Computed values

## GeSiO4 [I-4], Ga-on-Si substitution, 1 in 5
DFT (PBE) results
lattice constant a: 5.062 Å
c-axis length: 7.672 Å
average distance from the dopant site to its 4 nearest neighbors: 1.845 Å
atomic volume change ΔΩ/Ω0: 2.814 %

## PtSeTe(11-20) surface [P3m1], 9.8 Å film
DFT (PBEsol) results
average DOS within approximately ±0.2 eV of the Fermi level: 0.291 states/eV per atom